First-principles data

Within LDA, As at the Sb position in barium magnesium antimonide (BaMg₂Sb₂) [C2/c] (1 out of 16) (remark: doubtful: it includes the strain energy of another functional's geometry) is found to have a substitution energy of -0.39 eV.
Bi at the Te position (next to 4 Zn) in Mg₂Zn₄Se₃Te₃ [Cm] (1 out of 9) was studied in r²SCAN (remark: doubtful), where its substitution energy equals 2.13 eV.
Zn at the Ge position in Ge₂N₂O [Cm] (1 out of 12) was studied in r²SCAN+D3(BJ)-ATM (remark: doubtful: it includes the strain energy of another functional's geometry), where its substitution energy equals 4.25 eV.
Within PBEsol, Ge at the Ga position (site 2 of 3) in ordered Mg₀.₅Zn₁.₅LaGa₂ [C222] (1 out of 12) is found to have a substitution energy of 0.04 eV.
Within r²SCAN+D3(BJ), Sb substituting for Ge in Sr3Ga2GeSi [C2] (1 in 5) (remark: doubtful: it includes the strain energy of another functional's geometry) is found to have a substitution energy of -0.45 eV.
Within r²SCAN+SOC, Cu at the Zn position in ordered Mg₀.₆Zn₀.₄ [C2/m] (1 out of 12) (remark: doubtful: it includes the strain energy of another functional's geometry) is found to have a substitution energy of -0.01 eV.
Within HSE06, Hg at the In position (2-fold site) in intermetallic IrIn₃ [P4₂/mnm] (1 out of 24) is found to have a substitution energy of -0.02 eV.
Cu at the Nb position in layered lithium niobite (1 out of 8) was studied in PBEsol, where its substitution energy equals 5.07 eV.
Pb at the As position in MgPd₇Sb₂As₂ [C2/m] (1 out of 8) was studied in TM (remark: doubtful: it includes the strain energy of another functional's geometry), where its substitution energy equals 0.87 eV.
Sn substituting for Al (next to 6 Al, 3 Ta and 3 Zr) in Zr3Ta3Al2C4 [P3m1] (1 in 6) was studied in optB88-vdW (remark: doubtful: it includes the strain energy of another functional's geometry), where its substitution energy equals -0.13 eV.
Bi at the Te position in ordered GeS₀.₅Se₀.₂₅Te₀.₂₅ [Cc] (1 out of 4) was studied in HSE06 (remark: doubtful: it includes the strain energy of another functional's geometry), where its substitution energy equals 1.32 eV.
Sb substituting for As (site 3 of 4) in InGa5N2As4 [Pm] (1 in 8) was studied in LDA (remark: doubtful: it includes the strain energy of another functional's geometry), where its substitution energy equals 0.77 eV.
Co at the Ni position in O1-nickel dioxide [P3̄m1] (1 out of 9) was studied in r²SCAN+D3(BJ), where its substitution energy equals -0.41 eV.
Within r²SCAN, S at the As position (site 4 of 5) in ordered In₀.₈₇₅Ga₀.₁₂₅As₀.₆₂₅Sb₀.₃₇₅ [Pm] (1 out of 10) (remark: doubtful) is found to have a substitution energy of 0.02 eV.
Within optB88-vdW, In at the Cu position in strontium copper oxide (SrCu₃O₄) [Pm3̄n] (1 out of 12) (remark: doubtful: it includes the strain energy of another functional's geometry) is found to have a substitution energy of -1.17 eV.
As at the Sn position (8-fold site) in intermetallic BaPtSn₃ [I4mm] (1 out of 15) was studied in HSE06, where its substitution energy equals 0.10 eV.
Within rev-vdW-DF2, Ti at the vanadium position in VTe₂H [R3m] (1 out of 13) (remark: doubtful: it includes the strain energy of another functional's geometry) is found to have a substitution energy of -0.87 eV.
Within rVV10, Pt at the Ga position in beta-gallium selenide [P6₃/mmc] (1 out of 16) (remark: doubtful) is found to have a substitution energy of 1.69 eV.
Within SevenNet-0 (machine-learned potential), Sr at the Y position in M'-type yttrium tantalate (1 out of 4) is found to have a substitution energy of 3.45 eV.
Within PBEsol, Cd at the In position in ordered PdIn₀.₇₅Al₀.₂₅ [R3] (1 out of 12) (remark: doubtful) is found to have a substitution energy of 0.54 eV.
Within MACE-MPA-0 (machine-learned potential), O at the S position (6-fold site) in niobium sulfide (Nb₃S₄) [P6₃/m] (1 out of 16) is found to have a substitution energy of -0.72 eV.
Ta at the vanadium position in calcium vanadium nitride (Ca₂VN₃) [Cmc2₁] (1 out of 6) was studied in r²SCAN+rVV10, where its substitution energy equals -0.49 eV.
Sn at the Co position in cubic Laves phase NbCo₂ (1 out of 16) was studied in HSE06, where its substitution energy equals -0.78 eV.
Cd substituting for Zn in Mg2HgZnTe4 [P-4m2] (1 in 4) was studied in r²SCAN, where its substitution energy equals -0.13 eV.